At the r2SCAN level, interfacial C at coincident Mo(110)/TiN(001) (most stable interstitial site, one solute atom per 0.84 nm², matched at 12:10 surface cells, rotated by 26.2°, TiN strained by -1.9% and -4.1%) (remark: not checked against measurements; an idealized interface, with no sites tried inside the TiN) shows an energy change on moving the solute from an interstitial site in bulk Mo to the segregation site of -2.68 eV.

At the r2SCAN level, C at the Σ13 (431)[-111] symmetric tilt grain boundary in bcc Mo (most stable interstitial site, one solute atom per 1.01 nm²) (remark: this method missed its lab check) shows an energy change on moving the solute from an interstitial site in bulk Mo to the segregation site of -1.77 eV.